With our DFT code (r2SCAN), we obtain for ZnTe with 10% CdTe, doped with 10^20 cm⁻³ P, grown at 1000 °C with anion share 0 and 10^0 bar of hydrogen, annealed at 400 °C (remark: in holes, at the solubility limit) a log10 of the doping limit in cm⁻³ of 20.31.
With VASP (PBEsol), we obtain for 10^18.7 cm⁻³ Ga-doped silicon grown at a temperature of 900 °C (remark: in holes, at the solubility limit) a log10 of the doping limit in cm⁻³ of 19.88.
Calculations on CuGaO2 with 10^20.2 magnesium dopant atoms per cubic centimetre, synthesized at 1100 °C with the anion share set to 0.6 and the copper share to 1 with our DFT code (r2SCAN) (remark: in holes, at the solubility limit) yield a log10 of the doping limit in cm⁻³ of 21.50.
Calculations on GeSi:Ga (35% Si, N_Ga = 10^20.18 cm⁻³, T_growth = 900 °C) with VASP (PBEsol) (remark: in holes, at the solubility limit) yield a log10 of the doping limit in cm⁻³ of 20.81.
With our DFT code (r2SCAN), we obtain for WS2:Nb (N_Nb = 10^20.27 cm⁻³, T_growth = 900 °C, anion share = 0.4) (remark: in holes, at the solubility limit) a log10 of the doping limit in cm⁻³ of 20.47.
Calculations on CdTe doped to 10^16.5 cm⁻³ with silver and grown at 900 °C with the anion chemical potential a fraction 1 of the way from the anion-poor to the anion-rich limit with VASP (PBEsol with hybrid band edges) (remark: in holes, at the solubility limit) yield a log10 of the doping limit in cm⁻³ of 18.67.
Calculations on GeSi:Ga (25% Si, N_Ga = 10^19.45 cm⁻³, T_growth = 900 °C) with HSE (25% exact exchange in Si, 33% in Ge) defect energies with mass action (remark: in holes, at the solubility limit) yield a log10 of the doping limit in cm⁻³ of 20.56.
Calculations on ZnTe:Li (N_Li = 10^15.8 cm⁻³, T_growth = 700 °C, anion share = 0.3) with VASP (PBEsol) (remark: in holes, at the solubility limit) yield a log10 of the doping limit in cm⁻³ of 19.35.
Calculations on WSe2 doped to 10^18.5 cm⁻³ with niobium, grown at 800 °C in 10^−4 bar of hydrogen with the anion chemical potential a fraction 0 of the way from the anion-poor to the anion-rich limit, and subsequently annealed at 675 °C with VASP (PBEsol with hybrid band edges) (remark: in holes, at the solubility limit) yield a log10 of the doping limit in cm⁻³ of 20.34.
With HSE06 defect energies in mass action, we obtain for aluminum-doped 4H-SiC with a doping concentration of 10^20.7 cm⁻³, grown at 2200 °C, an anion share of 1 and a hydrogen pressure of 10^−1 bar (remark: hydrogen from H2 or its compound with the anion, whichever gives it the lower chemical potential; in holes, at the solubility limit) a log10 of the doping limit in cm⁻³ of 19.38.
With VASP (PBEsol), we obtain for GaSb:Zn (N_Zn = 10^19 cm⁻³, T_growth = 700 °C, anion share = 0.5) (remark: in holes, at the solubility limit) a log10 of the doping limit in cm⁻³ of 20.69.
With our DFT code (r2SCAN), we obtain for SnO:Na (N_Na = 10^19.63 cm⁻³, T_growth = 700 °C, anion share = 1) (remark: in holes, at the solubility limit) a log10 of the doping limit in cm⁻³ of 20.15.
With our DFT code (r2SCAN), we obtain for 10^19.8 cm⁻³ Ga-doped germanium grown at a temperature of 900 °C (remark: in holes, at the solubility limit) a log10 of the doping limit in cm⁻³ of 20.94.
Calculations on SnS:Na (N_Na = 10^18.4 cm⁻³, T_growth = 300 °C, anion share = 1) with VASP (PBEsol with hybrid band edges) (remark: in holes, at the solubility limit) yield a log10 of the doping limit in cm⁻³ of 19.70.
With VASP (PBEsol with hybrid band edges), we obtain for SnO doped to 10^17 cm⁻³ with thallium and grown at 300 °C with the anion chemical potential a fraction 1 of the way from the anion-poor to the anion-rich limit (remark: in holes, at the solubility limit) a log10 of the doping limit in cm⁻³ of 18.26.